non-crystalline Si3N4 with 4.3 surface NH2 and 4.3 surface NH per square nanometer, reaction Ru(tmm)(CO)3 → Ru(tmm)(CO)2* + CO (Ru(tmm)(CO)3 = tricarbonyl(trimethylenemethane)ruthenium) at a full inhibitor layer of CF3COOH (bound by CF3COOH + NH2* → C2O2F3* + NH3; 3.4 per nm²), less one molecule per cell,, 1.16 nm² cell; r2SCAN+rVV10 (remark: an unconfirmed saddle; one patch of a glass that a learned potential made; the slab has a lower form); transition-state Ru–N distance (reacting atoms): 2.94 Å; transition-state Ru–C distance (reacting atoms): 2.73 Å